DFT results

With DFT-r2SCAN, we obtain for hexagonal SnMn3 in P63/mmc, #194 a heat of formation of -0.04 eV/atom. With DFT-r2SCAN, we obtain for CrB-type SrGe a heat of formation of -0.72 eV/atom. With r2SCAN+U, we obtain for CrGaNiO4 in P4122, #91 a heat of formation of -2.03 eV/atom. Calculations on Li2GeTe3 in Cmc21, #36 with HSEsol yield a heat of formation of -0.58 eV/atom. Calculations on TlHo3S in Pnma, #62 with r2SCAN+rVV10 yield a heat of formation of -1.18 eV/atom. Calculations on chalcopyrite GaAgTe2 with HSE06+D3 yield a heat of formation of -0.31 eV/atom. Experimentally, it has a formation enthalpy of -140.2 kJ/mol. With r2SCAN+rVV10, we obtain for PtSr2N2 in I4/mmm, #139 a heat of formation of -0.79 eV/atom. Calculations on Pt2Ti in I4/mmm, #139 with DFT-r2SCAN yield a heat of formation of -0.91 eV/atom. With r2SCAN+U, we obtain for Co2CuSiO5 in C2/m, #12 a heat of formation of -1.77 eV/atom. With r2SCAN+rVV10, we obtain for Sn3AgSe4 in Cmmm, #65 a heat of formation of -0.38 eV/atom. With DFT-PBEsol, we obtain for V2CuO6 in P-1, #2 a heat of formation of -1.96 eV/atom. With DFT-r2SCAN, we obtain for GaKO2 in Ima2, #46 a heat of formation of -2.02 eV/atom. Calculations on double perovskite NbScCa2O6 with DFT-HSE06 yield a heat of formation of -3.25 eV/atom. With DFT-r2SCAN, we obtain for SnNiSc in P-62m, #189 a heat of formation of -0.64 eV/atom. With r2SCANh, we obtain for Ti5RaO11 in P21/c, #14 a heat of formation of -3.39 eV/atom. Calculations on MgCu2O4 in I41/amd, #141 (spin-paired calculation) with r2SCAN+U yield a heat of formation of -1.23 eV/atom. With r2SCAN+rVV10, we obtain for InAs2Te4 in R-3m a heat of formation of -0.08 eV/atom. Calculations on Ca3Li4P4 in Immm, #71 with DFT-r2SCAN yield a heat of formation of -1.10 eV/atom. With r2SCAN+rVV10, we obtain for Nb3InO9 in P21, #4 a heat of formation of -2.70 eV/atom. With r2SCAN+rVV10, we obtain for Mn8Ge in Fmmm a heat of formation of -0.06 eV/atom. With DFT-r2SCAN, we obtain for Ti6Sn2C in Fm-3m a heat of formation of -0.52 eV/atom. With r2SCAN+rVV10, we obtain for Hf2Zn in I4/mmm a heat of formation of -0.20 eV/atom. Calculations on Au2Ti5C3 in R-3m, #166 with DFT-r2SCAN yield a heat of formation of -0.80 eV/atom. With DFT-r2SCAN, we obtain for spinel Ti2LiO4 in Fd-3m, #227 a heat of formation of -3.10 eV/atom.